Calculated properties

Calculations on an O atom (bonded to 2 In, 1 Ga and 1 Zn; to 1 In, 1 Ga and 1 Zn without the defect; 2.44 Å from the defect) at interstitial H (charge -1; as H on metal; nearest metals In at 1.8 Å, Zn at 1.9 Å, Zn at 2.1 Å, Zn at 2.3 Å and In at 3.2 Å) in a-InGaZnO4 cooled at a rate of 3 × 10¹² K/s with r²SCAN (remark: not checked against measurements; a learned potential made the glass; usually not the lowest form at this charge; includes a lasting rearrangement of the glass; without the cell's charged background, about 0.2 eV higher per unit of positive charge; with the core hole its sign may differ) yield an initial-state O 1s binding-energy shift (relative to its element's mean in the defect-free film) of -0.12 eV and an initial-state O 1s binding-energy shift (relative to the same atom without the defect) of 0.13 eV.